Calculations on N substituting for O (site 1 of 2) in K2Zn3O4 (C2/c) (1 in 16) with GGA-PBEsol yield a total spin moment per cell of 1 Bohr magnetons and a largest local spin magnetic moment μ_spin of 0.464 Bohr magnetons.

With GGA-PBEsol, we obtain for W substituting for Sn (W_Sn) in ordered chalcopyrite zinc tin diphosphide (on 1 of 8 sublattice sites) a total spin moment per cell of 1.926 Bohr magnetons and a largest local spin magnetic moment μ_spin of 0.829 Bohr magnetons.

Calculations on a neutral Pt vacancy (site 1 of 3) in Pt3SnSeS7 (Cm) (24-atom cell) with M08-HX yield a calculated max. energy gap near EF of 3.432 eV and a calculated occupied-unoccupied gap of 3.432 eV.

Calculations on a neutral vacant Sc site (Va_Sc) in ScNi2Au (No. 123) (32-atom cell, μi = μi(pure element)) with r2SCAN+rVV10 yield a formation enthalpy of 3.63 eV.

With MACE-MPA-0 (machine-learned potential), we obtain for Y4Ag4TeSe7 (No. 156) a formation energy per atom of -1.17 eV atom⁻¹.

Calculations on the (010) Co2Ag3Al3 surface (No. 8) (7.2 Å thin film) with r²SCAN yield a calculated bandgap energy of 0.00 eV.

Calculations on Sb substituting for W (Sb_W) (site 1 of 2) in NbW3Se8 (No. 44) (on 1 of 6 sublattice sites) with vdW-DF yield an electronic density of states near the Fermi level (within about 0.4 eV) of 0.236 states/eV per atom.

Calculations on a neutral Te vacancy (site 2 of 6) in Ge3BiGaTe6 (Cm) (33-atom cell) with r2SCAN+rVV10 yield an average outward breathing displacement of the defect's nearest neighbours of 0.329 angstrom and a maximum host-atom displacement of 0.333 angstrom.

With optB88-vdW, we obtain for a neutral Se vacancy (site 3 of 7) in TiPt3SSe7 (Cm) (24-atom cell) a calculated occupied-unoccupied gap of 0.000 eV.

With r²SCAN, we obtain for A15 Ti3Ir (No. 223) an a-axis length of 4.995 angstrom, a ρ of 8.947 g/cm³, an average nearest-neighbor distance of 2.571 angstrom and an average nearest-neighbor distance around Ti (CN = 14) of 2.903 angstrom. When Ti3Ir (Pm-3n) is measured, a = 5.008 Å (A15).

With HISS, we obtain for the (110) Mg4In2N surface (No. 141) (4.6 Å thin film) a calculated bandgap energy of 0.00 eV.

Calculations on the (100) surface of Fe5Rh (C2/m) (4.3 Å film) with MACE-MPA-0 (machine-learned potential) yield a γ_surf of 2.46 J m⁻².

With HSE, we obtain for the (11-20) Ti4GaSn surface (No. 187) (9.2 Å thin film) (remark: doubtful: it includes the strain energy of another functional's geometry) a γ_surf of 1.74 J m⁻².

With SOGGA11, we obtain for Sb substituting for As (site 3 of 4) in In2Al5P3As4 (R3m) (1 in 12) (remark: doubtful: it includes the strain energy of another functional's geometry) a substitutional energy of 0.85 eV.

With MACE-MPA-0 (machine-learned potential), we obtain for Si substituting for Al in Zr2InAl (I4/mmm) (1 in 8) a substitutional energy of 0.06 eV.

With r²SCAN, we obtain for a neutral Ag vacancy (site 3 of 3) in Ag5Al3 (C2/m) (24-atom cell, Ag-rich) a formation enthalpy of 0.65 eV.